DFT results

Ga8N2As3PSb2 in C2 / HSEsol (remark: doubtful: it includes the strain energy of another functional's geometry) / mixing enthalpy with respect to I-42m Ga4NAs2Sb and I-42m Ga4NP2Sb 0.168 meV per atom